Formula; Symmetry; System; Functional; Remark; Surface energy per unit area [J m-2]
Sc3Al2N5; Immm; (010) surface, 4.4 Å film; WC; doubtful: it includes the strain energy of another functional's geometry; 1.33
PdIn2 (010); #139; d_slab = 5.5 Å; MACE-MPA-0 (machine-learned potential); -; 0.60
Ti3Se4 (0001); #176; d_slab = 7.1 Å; PET-OMat-S (machine-learned potential); -; 0.67
InAl2Sb3; P3m1; (11-20) surface, 9.0 Å film; SCAN; doubtful: it includes the strain energy of another functional's geometry; 0.56
Sr2HfZrO6 (001); #14; d_slab = 8.8 Å; MACE-MPA-0 (machine-learned potential); -; 1.18
TiAl2 (001); #141; d_slab = 12.1 Å; GGA-PBE; doubtful: it includes the strain energy of another functional's geometry; 1.68
ordered AlP0.5As0.5 (11-20); #156; d_slab = 7.9 Å; r²SCAN; doubtful: it includes the strain energy of another functional's geometry; 0.84
pyrite-type CdSe2; Pa-3; (001) surface, 6.7 Å film; GGA-PBE; -; 0.13